DFT results

Task: estimate the PBE+D3(BJ) result for a neutral Pt-on-S antisite in Pt3SSe5 (P3m1) (36-atom cell).
Answer: mean outward displacement of first-shell atoms from the defect site 0.021 Å and maximum change in position of a host atom 0.116 Å